{"formula": "ordered Sn0.25Si0.25Ge0.5", "sg": "P3m1", "xc": "r2SCAN meta-GGA", "lattice constant a [Å]": 4.109, "lattice constant c [Å]": 6.821, "density [g/cm³]": 4.861, "mean distance to the nearest neighbour [Å]": 2.499, "shortest distance from Ge to its first shell of neighbours [Å]": 2.467, "longest distance from Ge to its first shell of neighbours [Å]": 2.575}